Task: estimate the LDA result for a single NbOBr2 sheet adopting the NbOI2 crystal structure (at +4% strain along the halogen-bridged axis with the other axis held, relaxed from a polar start) (remark: not checked against measurements; it has no polar well).
Answer: lattice constant along the metal-oxygen chain axis 3.814 Å, lattice constant along the halogen-bridged axis 7.179 Å, vertical distance between the topmost and bottommost atoms 4.09 angstrom, metal dimerization (long minus short metal-metal distance across the halogen bridges) 1.045 Å, 2D stress along the metal-oxygen chain axis (positive if tensile) 0.04 N/m and 2D stress along the halogen-bridged axis (positive if tensile) 2.51 N/m